Relaxed structures from a DFT study of F at the coincidence interface of Al(111) with Ti-terminated TiN(111)

They can include metastable forms and reference structures, such as a clean host or a free molecule. Learned potentials proposed many of the starting structures, and made any amorphous part.

A periodic cell (Al76FN36Ti48), relaxed in r2SCAN with the first 37 atoms held:
161
Lattice="9.8873 2.4465 0 -7.0623 7.3394 0 0 0 23.5013" pbc="T T T"
N 0.51 1.651 18.989
N 8.289 2.084 19.009
N -2.309 2.472 18.959
N 5.453 2.889 18.996
N 2.589 3.69 18.996
N -0.232 4.516 18.959
N -3.041 5.292 18.959
N 4.726 5.708 18.989
N -5.85 6.094 19.009
N 1.867 6.548 19.009
N -0.931 7.368 18.989
N -3.736 8.148 18.996
Ti -0.648 2.906 20.138
Ti -3.495 3.637 20.138
Ti -1.439 5.737 20.138
Ti 3.514 6.868 20.136
Ti -6.95 7.361 20.136
Ti 0.68 7.838 20.136
Ti 4.964 1.277 20.159
Ti 2.175 2.038 20.159
Ti 7.121 3.331 20.173
Ti 4.229 4.073 20.159
Ti 1.371 4.913 20.173
Ti -4.187 6.482 20.173
Al 6.525 2.104 22.445
Al 3.789 2.462 22.415
Al 0.879 2.618 22.442
Al 5.379 4.905 22.442
Al 2.732 5.011 22.445
Al -1.953 7.204 22.442
Al -4.951 7.612 22.445
Al -1.913 2.465 22.463
Al -0.424 4.862 22.463
Al -3.245 4.953 22.463
Al 9.144 2.446 22.593
Al 1.126 7.108 22.593
Al 3.923 7.619 22.593
Al -0.51 1.646 1.304
Al 5.141 1.63 1.286
Al 2.32 1.675 1.292
Al -1.904 4.102 1.294
Al 0.954 4.101 1.285
Al 3.761 4.086 1.3
Al 6.554 4.062 1.285
Al -0.472 6.529 1.303
Al -3.341 6.566 1.274
Al 5.158 6.553 1.31
Al 2.386 6.527 1.354
Al -6.167 6.581 1.356
Al 0.892 8.943 1.353
Al 0.893 0.852 3.618
Al -0.516 3.284 3.585
Al 2.307 3.296 3.628
Al 5.114 3.28 3.598
Al 7.934 3.284 3.598
Al -4.762 5.735 3.619
Al -1.937 5.741 3.583
Al 0.89 5.718 3.623
Al 3.723 5.718 3.638
Al 6.535 5.73 3.585
Al -3.349 8.19 3.598
Al -0.534 8.17 3.628
Al 2.3 8.181 3.641
Al -1.965 2.484 5.9
Al 0.865 2.472 5.912
Al 6.477 2.488 5.902
Al 9.322 2.488 5.904
Al -3.366 4.919 5.901
Al -0.551 4.916 5.908
Al 5.102 4.922 5.942
Al 0.853 7.348 5.942
Al -4.783 7.374 5.921
Al -1.99 7.377 5.912
Al 3.671 2.474 5.955
Al 2.285 4.931 5.976
Al 3.662 7.357 5.953
Al 0.76 8.961 8.13
Al -0.63 1.676 8.22
Al 0.886 4.067 8.213
Al 6.493 4.096 8.235
Al -0.608 6.499 8.164
Al -6.271 6.61 8.153
Al -3.397 6.568 8.234
Al 5.066 6.637 8.196
Al 5.036 1.633 8.273
Al 2.217 1.656 8.275
Al -2.003 4.096 8.259
Al 3.736 4.128 8.265
F 2.03 6.537 8.992
Al 0.525 1.607 10.646
Al -2.281 2.491 10.62
Al 5.474 2.949 10.631
Al 2.537 3.658 10.631
Al -0.252 4.535 10.62
Al -2.993 5.279 10.633
Al -0.866 7.437 10.638
Al -3.68 8.136 10.619
Al 8.335 2.122 10.66
Al 4.753 5.698 10.657
Al -5.782 6.079 10.674
Al 1.922 6.568 10.705
Ti 4.98 1.256 12.846
Ti 2.158 2.056 12.848
Ti 1.441 4.912 12.848
Ti 0.041 0.023 12.872
Ti -0.669 2.88 12.86
Ti 7.097 3.29 12.861
Ti -3.501 3.692 12.865
Ti 4.262 4.095 12.855
Ti -1.38 5.741 12.86
Ti -4.197 6.551 12.857
Ti 3.568 6.953 12.857
Ti 0.74 7.782 12.855
N 1.687 0.427 14.029
N -1.14 1.246 14.023
N 6.625 1.659 14.025
N 3.799 2.467 14.027
N 0.977 3.281 14.022
N -1.85 4.102 14.019
N 5.912 4.506 14.023
N -4.677 4.914 14.025
N 3.086 5.321 14.02
N 0.269 6.144 14.015
N -2.554 6.96 14.024
N 2.388 8.176 14.022
Ti 3.327 0.837 15.239
Ti 0.505 1.653 15.239
Ti 8.275 2.061 15.241
Ti -2.321 2.466 15.238
Ti 5.447 2.876 15.239
Ti 2.618 3.693 15.237
Ti -0.205 4.511 15.235
Ti -3.032 5.32 15.238
Ti 4.735 5.726 15.238
Ti -5.855 6.132 15.241
Ti 1.911 6.548 15.235
Ti -0.909 7.365 15.236
N 0.034 0.017 16.509
N 4.974 1.248 16.509
N 2.151 2.055 16.509
N -0.674 2.874 16.498
N 7.094 3.285 16.505
N -3.507 3.686 16.498
N 4.26 4.095 16.509
N 1.436 4.914 16.503
N -1.386 5.733 16.498
N -4.208 6.539 16.506
N 3.553 6.947 16.508
N 0.734 7.773 16.508
Ti -1.144 1.237 17.78
Ti 6.622 1.662 17.776
Ti 3.791 2.464 17.777
Ti 0.97 3.275 17.773
Ti -1.858 4.095 17.763
Ti 5.905 4.501 17.774
Ti -4.691 4.904 17.778
Ti 3.071 5.317 17.775
Ti 0.26 6.142 17.777
Ti -2.563 6.954 17.773
Ti -5.382 7.753 17.776
Ti 2.379 8.171 17.782

A periodic cell (Al76FN36Ti48), relaxed in r2SCAN with the first 37 atoms held:
161
Lattice="9.8873 2.4465 0 -7.0623 7.3394 0 0 0 23.5013" pbc="T T T"
N 0.51 1.651 18.989
N 8.289 2.084 19.009
N -2.309 2.472 18.959
N 5.453 2.889 18.996
N 2.589 3.69 18.996
N -0.232 4.516 18.959
N -3.041 5.292 18.959
N 4.726 5.708 18.989
N -5.85 6.094 19.009
N 1.867 6.548 19.009
N -0.931 7.368 18.989
N -3.736 8.148 18.996
Ti -0.648 2.906 20.138
Ti -3.495 3.637 20.138
Ti -1.439 5.737 20.138
Ti 3.514 6.868 20.136
Ti -6.95 7.361 20.136
Ti 0.68 7.838 20.136
Ti 4.964 1.277 20.159
Ti 2.175 2.038 20.159
Ti 7.121 3.331 20.173
Ti 4.229 4.073 20.159
Ti 1.371 4.913 20.173
Ti -4.187 6.482 20.173
Al 6.525 2.104 22.445
Al 3.789 2.462 22.415
Al 0.879 2.618 22.442
Al 5.379 4.905 22.442
Al 2.732 5.011 22.445
Al -1.953 7.204 22.442
Al -4.951 7.612 22.445
Al -1.913 2.465 22.463
Al -0.424 4.862 22.463
Al -3.245 4.953 22.463
Al 9.144 2.446 22.593
Al 1.126 7.108 22.593
Al 3.923 7.619 22.593
Al -0.507 1.684 1.302
Al 2.345 1.712 1.278
Al 5.154 1.669 1.288
Al -1.888 4.136 1.294
Al 0.962 4.134 1.272
Al 3.782 4.121 1.294
Al 6.57 4.101 1.288
Al -6.154 6.622 1.345
Al -3.319 6.609 1.276
Al -0.467 6.564 1.289
Al 5.18 6.596 1.309
Al 2.391 6.563 1.36
Al 0.891 8.98 1.355
Al 0.92 0.917 3.592
Al 2.325 3.336 3.603
Al 5.131 3.333 3.613
Al 7.952 3.344 3.599
Al -0.494 3.353 3.593
Al -4.725 5.802 3.591
Al -1.913 5.795 3.592
Al 0.913 5.771 3.615
Al 3.747 5.773 3.622
Al 6.56 5.782 3.585
Al -3.323 8.245 3.608
Al -0.523 8.237 3.625
Al 2.313 8.227 3.633
Al 9.393 2.598 5.845
Al 6.512 2.526 5.934
Al -1.934 2.559 5.9
Al 0.883 2.588 5.937
Al -3.334 4.984 5.907
Al -0.536 5.033 5.948
Al 2.31 4.993 5.936
Al 5.144 4.972 5.929
Al -1.971 7.414 5.944
Al 0.868 7.436 5.92
Al 3.744 7.442 5.875
Al -4.767 7.473 5.893
Al 3.696 2.551 5.966
Al -6.184 6.713 8.131
Al 2.343 6.699 8.116
Al 0.976 9.139 8.067
Al -0.575 1.794 8.208
Al 6.527 4.162 8.237
Al 0.909 4.3 8.246
Al -3.491 6.631 8.212
Al 5.128 6.668 8.196
Al 5.075 1.644 8.256
Al 2.232 1.831 8.3
Al -1.917 4.237 8.263
Al 3.764 4.212 8.273
F -0.867 7.488 8.954
Al 0.532 1.565 10.641
Al -2.292 2.475 10.623
Al 5.451 2.949 10.628
Al 2.541 3.668 10.637
Al -3.022 5.281 10.617
Al 4.714 5.698 10.645
Al -3.69 8.148 10.624
Al 8.322 2.073 10.666
Al -0.26 4.466 10.655
Al -5.814 6.046 10.661
Al 1.906 6.512 10.688
Al -0.862 7.337 10.729
Ti 4.975 1.25 12.842
Ti 0.037 0.01 12.866
Ti 2.154 2.046 12.852
Ti -0.67 2.865 12.861
Ti 7.091 3.281 12.863
Ti -3.503 3.687 12.859
Ti 4.26 4.09 12.857
Ti 1.439 4.899 12.874
Ti -1.383 5.721 12.852
Ti -4.203 6.542 12.858
Ti 3.557 6.941 12.872
Ti 0.744 7.766 12.861
N 1.682 0.418 14.029
N -1.144 1.234 14.024
N 6.623 1.649 14.021
N 3.795 2.46 14.029
N 0.974 3.269 14.03
N -1.853 4.09 14.023
N 5.912 4.5 14.022
N -4.679 4.907 14.024
N 3.085 5.311 14.032
N 0.263 6.133 14.024
N -2.556 6.951 14.02
N 2.386 8.168 14.032
Ti 3.326 0.83 15.239
Ti 0.502 1.644 15.241
Ti 8.271 2.054 15.241
Ti -2.324 2.458 15.238
Ti 5.445 2.869 15.24
Ti 2.617 3.684 15.244
Ti -0.209 4.503 15.24
Ti -3.035 5.314 15.237
Ti 4.735 5.719 15.24
Ti -5.856 6.127 15.243
Ti 1.908 6.541 15.244
Ti -0.913 7.358 15.235
N 0.032 0.012 16.51
N 4.972 1.243 16.509
N 2.15 2.049 16.511
N -0.676 2.869 16.499
N 7.092 3.28 16.505
N -3.507 3.682 16.498
N 4.26 4.091 16.511
N 1.434 4.909 16.507
N -1.388 5.728 16.498
N -4.209 6.534 16.505
N 3.552 6.943 16.51
N 0.731 7.768 16.509
Ti -1.144 1.235 17.78
Ti 6.622 1.66 17.776
Ti 3.791 2.462 17.777
Ti 0.969 3.273 17.775
Ti -1.859 4.092 17.763
Ti 5.905 4.5 17.775
Ti -4.692 4.902 17.78
Ti 3.071 5.314 17.778
Ti 0.258 6.141 17.779
Ti -2.563 6.951 17.773
Ti -5.381 7.751 17.777
Ti 2.378 8.17 17.783

A periodic cell (Al76FN36Ti48), relaxed in r2SCAN with the first 37 atoms held:
161
Lattice="9.8873 2.4465 0 -7.0623 7.3394 0 0 0 23.5013" pbc="T T T"
N 0.51 1.651 18.989
N 8.289 2.084 19.009
N -2.309 2.472 18.959
N 5.453 2.889 18.996
N 2.589 3.69 18.996
N -0.232 4.516 18.959
N -3.041 5.292 18.959
N 4.726 5.708 18.989
N -5.85 6.094 19.009
N 1.867 6.548 19.009
N -0.931 7.368 18.989
N -3.736 8.148 18.996
Ti -0.648 2.906 20.138
Ti -3.495 3.637 20.138
Ti -1.439 5.737 20.138
Ti 3.514 6.868 20.136
Ti -6.95 7.361 20.136
Ti 0.68 7.838 20.136
Ti 4.964 1.277 20.159
Ti 2.175 2.038 20.159
Ti 7.121 3.331 20.173
Ti 4.229 4.073 20.159
Ti 1.371 4.913 20.173
Ti -4.187 6.482 20.173
Al 6.525 2.104 22.445
Al 3.789 2.462 22.415
Al 0.879 2.618 22.442
Al 5.379 4.905 22.442
Al 2.732 5.011 22.445
Al -1.953 7.204 22.442
Al -4.951 7.612 22.445
Al -1.913 2.465 22.463
Al -0.424 4.862 22.463
Al -3.245 4.953 22.463
Al 9.144 2.446 22.593
Al 1.126 7.108 22.593
Al 3.923 7.619 22.593
Al -0.431 1.618 1.292
Al 2.406 1.638 1.285
Al 5.211 1.592 1.286
Al 3.847 4.047 1.282
Al 6.625 4.022 1.268
Al -1.833 4.06 1.288
Al 1.03 4.059 1.275
Al -3.268 6.533 1.282
Al -0.412 6.488 1.295
Al 2.462 6.496 1.347
Al 5.234 6.523 1.291
Al 0.962 8.906 1.345
Al -6.086 6.561 1.355
Al 1.015 0.796 3.609
Al -0.393 3.222 3.58
Al 2.432 3.213 3.61
Al 5.232 3.216 3.605
Al 8.059 3.233 3.577
Al 1.009 5.648 3.598
Al 3.838 5.647 3.601
Al -4.632 5.687 3.599
Al -1.815 5.677 3.583
Al 6.654 5.662 3.565
Al -3.214 8.128 3.61
Al -0.423 8.111 3.607
Al 2.413 8.116 3.61
Al -1.775 2.402 5.89
Al 6.689 2.415 5.882
Al 9.492 2.401 5.866
Al -3.201 4.799 5.869
Al -0.393 4.826 5.908
Al 2.431 4.811 5.925
Al 5.271 4.816 5.915
Al 3.851 7.244 5.851
Al -4.626 7.28 5.89
Al -1.819 7.298 5.939
Al 0.996 7.264 5.883
Al 1.064 2.369 5.957
Al 3.841 2.397 5.996
Al -6.057 6.416 8.067
Al -3.227 6.426 8.147
Al 2.495 6.428 8.13
Al 1.062 8.845 8.126
Al -0.381 1.521 8.181
Al 5.419 1.605 8.204
Al 6.753 4.023 8.215
Al -0.35 6.394 8.234
Al 5.313 6.463 8.172
Al 1.096 3.89 8.269
Al -1.78 4.014 8.258
Al 3.931 4.025 8.303
F -3.723 8.147 8.954
Al -2.305 2.537 10.636
Al 5.463 2.951 10.616
Al 2.524 3.714 10.643
Al -0.256 4.556 10.626
Al -3.049 5.278 10.626
Al -0.905 7.436 10.648
Al 0.49 1.696 10.667
Al 8.298 2.145 10.672
Al 4.645 5.746 10.652
Al -5.876 6.115 10.674
Al 1.816 6.597 10.662
Al 3.278 0.846 10.751
Ti 4.963 1.269 12.848
Ti 2.129 2.078 12.847
Ti 0.016 0.036 12.88
Ti -0.692 2.89 12.871
Ti 7.073 3.305 12.86
Ti -3.525 3.704 12.864
Ti 4.244 4.111 12.853
Ti 1.424 4.928 12.866
Ti -1.401 5.75 12.867
Ti -4.223 6.55 12.859
Ti 3.537 6.967 12.868
Ti 0.716 7.791 12.873
N 1.669 0.438 14.028
N -1.161 1.257 14.029
N 6.608 1.671 14.032
N 3.78 2.478 14.027
N 0.957 3.294 14.032
N -1.872 4.112 14.023
N 5.894 4.517 14.026
N -4.699 4.92 14.028
N 3.071 5.33 14.029
N 0.248 6.153 14.027
N -2.575 6.97 14.022
N 2.367 8.188 14.032
Ti 3.312 0.844 15.237
Ti 0.491 1.659 15.244
Ti 8.26 2.071 15.246
Ti -2.336 2.474 15.241
Ti 5.432 2.884 15.24
Ti 2.605 3.699 15.242
Ti -0.221 4.519 15.242
Ti -3.047 5.329 15.239
Ti 4.721 5.735 15.241
Ti -5.87 6.141 15.245
Ti 1.896 6.556 15.244
Ti -0.928 7.373 15.242
N 0.025 0.022 16.512
N 4.963 1.253 16.51
N 2.142 2.06 16.511
N -0.683 2.879 16.501
N 7.083 3.291 16.507
N -3.516 3.691 16.5
N 4.251 4.1 16.511
N 1.426 4.919 16.507
N -1.397 5.738 16.501
N -4.217 6.544 16.506
N 3.545 6.952 16.512
N 0.723 7.778 16.511
Ti 1.677 0.415 17.777
Ti -1.148 1.239 17.781
Ti 6.618 1.664 17.777
Ti 3.787 2.465 17.776
Ti 0.966 3.278 17.775
Ti -1.863 4.097 17.765
Ti 5.901 4.503 17.775
Ti -4.695 4.906 17.78
Ti 3.067 5.319 17.778
Ti 0.255 6.145 17.781
Ti -2.568 6.955 17.774
Ti 2.375 8.174 17.785

A periodic cell (Al76FN36Ti48), relaxed in r2SCAN with the first 37 atoms held:
161
Lattice="9.8873 2.4465 0 -7.0623 7.3394 0 0 0 23.5013" pbc="T T T"
N 0.51 1.651 18.989
N 8.289 2.084 19.009
N -2.309 2.472 18.959
N 5.453 2.889 18.996
N 2.589 3.69 18.996
N -0.232 4.516 18.959
N -3.041 5.292 18.959
N 4.726 5.708 18.989
N -5.85 6.094 19.009
N 1.867 6.548 19.009
N -0.931 7.368 18.989
N -3.736 8.148 18.996
Ti -0.648 2.906 20.138
Ti -3.495 3.637 20.138
Ti -1.439 5.737 20.138
Ti 3.514 6.868 20.136
Ti -6.95 7.361 20.136
Ti 0.68 7.838 20.136
Ti 4.964 1.277 20.159
Ti 2.175 2.038 20.159
Ti 7.121 3.331 20.173
Ti 4.229 4.073 20.159
Ti 1.371 4.913 20.173
Ti -4.187 6.482 20.173
Al 6.525 2.104 22.445
Al 3.789 2.462 22.415
Al 0.879 2.618 22.442
Al 5.379 4.905 22.442
Al 2.732 5.011 22.445
Al -1.953 7.204 22.442
Al -4.951 7.612 22.445
Al -1.913 2.465 22.463
Al -0.424 4.862 22.463
Al -3.245 4.953 22.463
Al 9.144 2.446 22.593
Al 1.126 7.108 22.593
Al 3.923 7.619 22.593
Al -0.487 1.649 1.3
Al 5.163 1.637 1.29
Al 2.35 1.681 1.291
Al -1.877 4.103 1.294
Al 0.98 4.104 1.273
Al 3.795 4.093 1.297
Al 6.58 4.068 1.282
Al -0.454 6.533 1.3
Al -3.311 6.573 1.278
Al 5.19 6.561 1.303
Al 2.414 6.535 1.357
Al -6.138 6.592 1.353
Al 0.913 8.948 1.351
Al 0.945 0.86 3.623
Al -0.467 3.286 3.586
Al 2.356 3.286 3.616
Al 5.164 3.291 3.612
Al 7.982 3.291 3.599
Al -1.882 5.744 3.59
Al 0.943 5.72 3.606
Al 3.774 5.724 3.629
Al 6.588 5.735 3.585
Al -4.704 5.751 3.605
Al -3.295 8.196 3.604
Al -0.489 8.181 3.623
Al 2.354 8.185 3.628
Al -1.9 2.49 5.909
Al 0.93 2.5 5.944
Al 6.563 2.488 5.925
Al 9.389 2.498 5.894
Al -3.3 4.93 5.908
Al -0.486 4.915 5.91
Al 2.346 4.926 5.943
Al 5.179 4.93 5.933
Al -4.717 7.393 5.914
Al -1.909 7.375 5.924
Al 0.928 7.359 5.891
Al 3.756 7.359 5.921
Al 3.755 2.49 5.961
Al -6.178 6.607 8.125
Al -0.559 1.658 8.221
Al 6.553 4.111 8.242
Al -0.451 6.499 8.187
Al -3.329 6.594 8.24
Al 5.177 6.649 8.224
Al 0.89 8.928 8.153
Al 5.149 1.62 8.261
Al 2.302 1.71 8.282
Al -1.9 4.119 8.258
Al 0.979 4.135 8.287
Al 3.808 4.151 8.269
Al 2.375 6.567 8.256
Al 0.544 1.64 10.645
Al 8.333 2.217 10.646
Al -2.298 2.506 10.632
Al 5.483 2.932 10.618
Al 2.584 3.596 10.606
Al -0.327 4.508 10.605
Al -3.056 5.272 10.623
Al 4.755 5.674 10.64
Al -0.973 7.43 10.611
Al -3.696 8.124 10.631
Al -5.786 6.116 10.655
F 1.883 6.544 11.701
Ti 4.963 1.265 12.848
Ti 4.257 4.092 12.845
Ti 0.036 0.029 12.866
Ti 2.147 2.044 12.855
Ti -0.679 2.867 12.862
Ti 7.079 3.3 12.862
Ti -3.5 3.694 12.868
Ti 1.425 4.88 12.859
Ti -1.395 5.739 12.854
Ti -4.194 6.552 12.863
Ti 3.58 6.957 12.869
Ti 0.713 7.805 12.864
N 1.681 0.422 14.035
N -1.152 1.244 14.029
N 6.612 1.665 14.025
N 3.788 2.468 14.033
N 0.968 3.273 14.026
N -1.854 4.099 14.024
N 5.904 4.511 14.029
N -4.678 4.915 14.024
N 3.076 5.319 14.007
N 0.262 6.143 13.999
N -2.559 6.964 14.029
N 2.38 8.176 14.008
Ti 3.322 0.836 15.245
Ti 0.5 1.657 15.235
Ti 8.268 2.06 15.24
Ti -2.326 2.467 15.243
Ti 5.444 2.873 15.235
Ti 2.612 3.692 15.239
Ti -0.211 4.511 15.237
Ti -3.042 5.319 15.234
Ti 4.728 5.728 15.239
Ti -5.862 6.132 15.241
Ti 1.903 6.548 15.23
Ti -0.916 7.365 15.237
N 0.03 0.015 16.51
N 4.969 1.248 16.51
N 2.147 2.054 16.511
N -0.678 2.873 16.5
N 7.09 3.286 16.506
N -3.51 3.685 16.5
N 4.255 4.095 16.51
N 1.432 4.915 16.503
N -1.389 5.733 16.498
N -4.211 6.539 16.507
N 3.549 6.946 16.507
N 0.73 7.772 16.507
Ti -1.146 1.235 17.777
Ti 6.62 1.661 17.775
Ti 3.789 2.466 17.774
Ti 0.968 3.275 17.772
Ti -1.859 4.095 17.761
Ti 5.902 4.502 17.772
Ti -4.692 4.904 17.778
Ti 3.068 5.317 17.776
Ti 0.259 6.143 17.777
Ti -2.563 6.952 17.771
Ti -5.384 7.752 17.775
Ti 2.377 8.17 17.782

A periodic cell (Al76FN36Ti48), relaxed in r2SCAN with the first 37 atoms held:
161
Lattice="9.8873 2.4465 0 -7.0623 7.3394 0 0 0 23.5013" pbc="T T T"
N 0.51 1.651 18.989
N 8.289 2.084 19.009
N -2.309 2.472 18.959
N 5.453 2.889 18.996
N 2.589 3.69 18.996
N -0.232 4.516 18.959
N -3.041 5.292 18.959
N 4.726 5.708 18.989
N -5.85 6.094 19.009
N 1.867 6.548 19.009
N -0.931 7.368 18.989
N -3.736 8.148 18.996
Ti -0.648 2.906 20.138
Ti -3.495 3.637 20.138
Ti -1.439 5.737 20.138
Ti 3.514 6.868 20.136
Ti -6.95 7.361 20.136
Ti 0.68 7.838 20.136
Ti 4.964 1.277 20.159
Ti 2.175 2.038 20.159
Ti 7.121 3.331 20.173
Ti 4.229 4.073 20.159
Ti 1.371 4.913 20.173
Ti -4.187 6.482 20.173
Al 6.525 2.104 22.445
Al 3.789 2.462 22.415
Al 0.879 2.618 22.442
Al 5.379 4.905 22.442
Al 2.732 5.011 22.445
Al -1.953 7.204 22.442
Al -4.951 7.612 22.445
Al -1.913 2.465 22.463
Al -0.424 4.862 22.463
Al -3.245 4.953 22.463
Al 9.144 2.446 22.593
Al 1.126 7.108 22.593
Al 3.923 7.619 22.593
Al -0.474 1.666 1.296
Al 2.358 1.696 1.29
Al 5.173 1.651 1.289
Al -1.865 4.114 1.294
Al 0.99 4.117 1.276
Al 3.806 4.105 1.293
Al 6.593 4.089 1.285
Al -0.442 6.542 1.302
Al -3.301 6.586 1.273
Al 5.204 6.578 1.306
Al -6.127 6.611 1.354
Al 2.424 6.552 1.352
Al 0.92 8.964 1.355
Al 0.961 0.892 3.623
Al -0.452 3.31 3.587
Al 2.366 3.313 3.624
Al 5.178 3.316 3.607
Al 8 3.324 3.601
Al 0.961 5.747 3.61
Al 3.78 5.75 3.625
Al -4.678 5.774 3.599
Al -1.869 5.768 3.59
Al 6.607 5.76 3.592
Al -3.282 8.223 3.606
Al -0.478 8.204 3.618
Al 2.365 8.213 3.63
Al -1.874 2.528 5.924
Al 6.582 2.512 5.911
Al 9.422 2.546 5.9
Al -3.277 4.958 5.913
Al -0.47 4.952 5.899
Al 5.189 4.962 5.923
Al -4.692 7.431 5.92
Al -1.882 7.401 5.93
Al 0.938 7.393 5.892
Al 3.794 7.413 5.887
Al 0.943 2.538 5.971
Al 3.775 2.515 5.96
Al 2.349 4.939 5.962
Al 2.427 6.619 8.124
Al -6.143 6.674 8.14
Al 0.925 9.003 8.13
Al 6.566 4.135 8.2
Al -0.438 6.54 8.206
Al -3.297 6.626 8.225
Al 5.223 6.669 8.214
Al 5.18 1.657 8.262
Al -0.552 1.757 8.269
Al 2.33 1.753 8.288
Al -1.869 4.166 8.286
Al 3.829 4.173 8.267
Al 0.968 4.185 8.382
Al 0.63 1.501 10.626
Al -2.374 2.483 10.59
Al 5.457 2.978 10.624
Al 2.602 3.614 10.618
Al -3.151 5.248 10.583
Al 4.612 5.706 10.637
Al -0.853 7.578 10.608
Al -3.651 8.098 10.616
Al 8.334 2.164 10.674
Al 1.836 6.593 10.653
Al 4.023 8.488 10.671
F -0.243 4.504 11.701
Ti 0.029 0.007 12.875
Ti 4.964 1.263 12.851
Ti 2.156 2.045 12.852
Ti -0.683 2.835 12.86
Ti 7.081 3.282 12.858
Ti -3.522 3.687 12.852
Ti 4.26 4.098 12.857
Ti 1.461 4.912 12.863
Ti -1.416 5.766 12.854
Ti -4.219 6.549 12.851
Ti 3.552 6.949 12.873
Ti 0.732 7.782 12.865
N 1.675 0.422 14.035
N -1.153 1.233 14.026
N 6.613 1.657 14.032
N 3.791 2.469 14.034
N 0.966 3.274 14.007
N -1.857 4.099 13.99
N 5.906 4.504 14.027
N -4.687 4.912 14.026
N 3.083 5.318 14.031
N 0.256 6.135 14
N -2.571 6.962 14.021
N 2.377 8.171 14.038
Ti 3.324 0.828 15.235
Ti 0.496 1.651 15.24
Ti 8.267 2.066 15.239
Ti -2.329 2.466 15.236
Ti 5.439 2.875 15.244
Ti 2.609 3.69 15.242
Ti -0.217 4.507 15.225
Ti -3.038 5.317 15.233
Ti 4.723 5.723 15.236
Ti -5.862 6.13 15.246
Ti 1.9 6.545 15.243
Ti -0.919 7.361 15.238
N 0.03 0.014 16.511
N 4.968 1.247 16.51
N 2.145 2.053 16.51
N -0.679 2.873 16.496
N 7.088 3.284 16.507
N -3.51 3.684 16.497
N 4.255 4.093 16.511
N 1.428 4.911 16.503
N -1.392 5.73 16.495
N -4.213 6.536 16.506
N 3.549 6.945 16.511
N 0.727 7.77 16.51
Ti 1.678 0.415 17.774
Ti -1.147 1.236 17.778
Ti 6.62 1.659 17.774
Ti 3.788 2.463 17.775
Ti 0.967 3.276 17.773
Ti -1.859 4.094 17.761
Ti 5.905 4.502 17.771
Ti -4.691 4.903 17.776
Ti 3.069 5.315 17.776
Ti 0.256 6.14 17.777
Ti -2.566 6.952 17.772
Ti 2.376 8.17 17.781
